## BaPd2Zn2 (space group Fddd)
DFT (r2SCAN) results
heat of formation: -0.55 eV/atom

## CdYCsSe<sub>3</sub> (space group Cmcm)
DFT (r2SCAN) results
ρ<sub>calc</sub>: 4.92 g/cm^3
energy relative to competing phases: -8 meV per atom
crystal binding energy relative to isolated atoms: 3.86 eV/atom
lab value: density = 5.114 g/cm³ (orthorhombic, 153 K, calculated from X-ray cell)

## NaTlTe (space group Pnma)
r2SCAN+rVV10 results
net magnetization: 0.00 μB per atom

## Sr4Sn11IrO16 (space group P1)
hybrid DFT (HSE06) results
calculated band-gap energy: 1.87 eV